Ta (space group Im-3m), in tension along [110], other stresses relaxed
functional: GGA-PBEsol
Cauchy stress at 1% tensile strain: 1.88 GPa
Cauchy stress at 2.5% tensile strain: 4.57 GPa
Cauchy stress at 5% tensile strain: 8.83 GPa
Cauchy stress at 7.5% tensile strain: 11.6 GPa

aqueous F⁻ attack on cluster-modeled low-k organosilicate (Si(OSiH3)2(OH)-CH3) with Si-C bond rupture, 3 further explicit waters, etchant at 1 mol/L, associative path
functional: ωB97M-V/C-PCM//B3LYP-D4
remark: this method missed its lab check; the change with temperature is unreliable
log10 of the per-bond transition state theory rate in s⁻¹ at 80 °C in 1 M etchant: -13.1

H-elimination step cyclo[CCH(O)CHCHCHCH]* → cyclo[CCCH(O)CHCHCH]* + H* on an Ru(10-11) slab
functional: rev-vdW-DF2
remark: this method missed its lab check
ETS − EIS, with the adsorbed reactant as initial state: 0.49 eV

gas-phase ion-pair formation e⁻ + tBu-dad → (CH3)3CNCHCNC(CH3)3⁺ + H⁻ + e⁻, parent molecule: 1,4-di-tert-butyl-1,4-diazabutadiene
functional: PBE0-D3(BJ)//ωB97X-D3(BJ)
remark: not checked against measurements
thermochemical onset at 0 K: 8.94 eV

Rh (space group Fm-3m), O migration by the interstitial mechanism, under 1 bar each of H2O and H2, as if the solution stayed dilute and no compound formed
functional: RPBE + harmonic transition-state theory on rescaled r2SCAN geometries and vibrations
remark: the same calculation in r2SCAN missed its lab check on diffusivities
base-10 logarithm of the permeability in atoms per meter per second at 100 °C: -46.9
base-10 logarithm of the permeability in atoms per meter per second at 400 °C: -16.9
base-10 logarithm of the permeability in atoms per meter per second at 800 °C: -2.8

In at the Cu/TiN coincidence phase boundary with (111) planes facing each other and N-terminated TiN, one solute atom per 0.66 nm², matched at 4:3 surface cells, rotated by 30°, TiN strained by -2.4% and -2.4%
functional: r2SCAN meta-GGA
remark: not checked against measurements; an idealized interface, with no sites tried inside the TiN
ΔE_seg (free surface) for a solute moving from a bulk Cu substitutional site onto the TiN fracture surface, negative if bound: -1.89 eV

bare Mo(110) slab, reaction MoO2Br2 → MoO2Br2* (between the inhibitors) at a full inhibitor layer of bis(dimethylamino)dimethylsilane (bound by SiMe2(NMe2)2 → SiC6H17N2* + ½ H2; 2.0 per nm²), 1.54 nm² cell
functional: optB88-vdW//r2SCAN+rVV10
remark: not checked against measurements; the inhibitors move aside, over an unknown barrier
energy of the adsorbed products relative to the separated reactants: -4.14 eV

HCl* → Cl* + H* on W(110)
functional: RPBE//rev-vdW-DF2
remark: not checked against measurements
reaction energy relative to isolated adsorbed species, without coadsorbate interactions: -2.18 eV